Calculated properties

crystal & symmetry & theory & volume [Å³/atom] \\
\hline
CaCuRhO4 & C2/c & r2SCAN+U & 11.7 \\